Computed values

Formula	Space group	Functional	Heat of formation [eV per atom]
copper mercury lead sulfide Cu₂HgPbS₄	I4̄2m	PET-OMAD-S (machine-learned potential)	-0.24